DFT results

HSE run on CuPrRaS3 in Pnma (remark: 4f levels left out) finished: calculated minimum vertical gap between the valence and conduction bands = 1.82 eV